First-principles data

| formula | case | functional | remark | energy of the crystal that it was cut from relative to the bulk α (corundum, R-3c) phase [meV per cation] |
|---|---|---|---|---|
| 6-cation-layer free-standing (001) slab of C2/m θ-Al₂O₃ | orientation given for a 11.8 × 2.9 × 5.6 Å bulk cell, uncapped film at its equilibrium in-plane lattice constants, areas referred to the as-cut film | one-shot HSE06 on r2SCAN+rVV10 orbitals and geometries | not checked against measurements | 45.1 |